Computed values

spin-polarized r2SCAN+rVV10 on geometries relaxed without spin run on short-circuited RuAl(110)/Hf0.5Zr0.5O2(001)/RuAl(110) capacitor with a ferroelectric Pca2_1 film, 8 cation planes thick, ordered alloy, CsCl-type RuAl strained to fit the film, abrupt single-domain model, polarization counted from cubic fluorite, with 1/2 O removed for each outermost cation at its top interface, polarized toward the top interface (remark: not checked against measurements; includes any change in the interface's reconstruction) finished: uncorrected energy cost of removing oxygen from the stoichiometric interface, with O2 at 0 K as reference = 4.13 eV per O removed